Calculated properties

According to WC, CuRu₂NbTa₂ in P4mm (remark: doubtful: it includes the strain energy of another functional's geometry) has a formation energy of -0.1 eV per atom. According to GGA-PBEsol, BaAs₂ in P2₁/m has a Debye characteristic temperature from elastic data of 195.6 K. At the r²SCAN level, ReTi₂V₉ in Cmmm (+3% (010) biaxial strain) shows a lowest optical phonon frequency at Γ (imaginary shown as negative) of 114.7 1/cm. According to DFT-LDA, CrIrTe in Cmcm (+3.6% shear strain between [010] and [001]) has a density of electronic states g(E) within roughly 0.2 eV on either side of the Fermi level of 0.409 states/eV per atom. At the GGA-PBEsol level, Fr2CaTe2 in Ibam shows a volume per atom of 50 Å^3/atom. According to GGA-PBEsol, C54 titanium disilicide (+1.6% (100) biaxial strain) has a calculated energy band gap of 0.0 eV. In the lab, unstrained TiSi2 (face-centred orthorhombic, Fddd) shows a band gap of 0 eV (a metal, no gap). At the r²SCAN level, TiPbSc₂O₆ in R3 shows a lowest optical phonon frequency at Γ (imaginary shown as negative) of 80.81 1/cm, an average high-frequency dielectric constant of 5.592, an orientationally averaged refractive index in the long-wavelength limit of 2.365 and a refractive index difference ne − no of -0.080. At the PET-OMAD-S (machine-learned potential) level, CdLiKTe₂ in I-4m2 shows a compression modulus of 20 GPa. At the PBEsol0 level, Sn₂CaTe₃ in Immm shows a calculated min. direct gap of 1.485 eV. At the HSE level, NaRbS in P4/nmm shows a calculated min. direct gap of 3.438 eV. At the rev-vdW-DF2 level, Si₂GeSn in Pmm2 shows a formation energy of 0.1 eV per atom. At the GGA-PBEsol level, CuAl2-type NiTa₂ shows a density of electronic states g(E) within roughly 0.2 eV on either side of the Fermi level of 0.988 states/eV per atom. According to GGA-PBEsol, MnCo2Al in Fm-3m (+1.6% biaxial strain in the (001) plane) has a volume per atom of 11 Å^3/atom. According to HSE, Ag₂KPTe₄ in I-42m has an electron effective mass of 0.60 m0. At the GGA-PBEsol level, LaBiO4 in I41/a (remark: doubtful) shows a hole effective mass (harmonic mean over directions) of 2.926 m0. According to r²SCAN, MgZn7S4Se4 in P3m1 has an electron effective mass of 0.17 m0.